Calculated properties

## RbLa2NbO6 (C2/m)
r2SCAN meta-GGA results
electron effective mass: 3.00 electron masses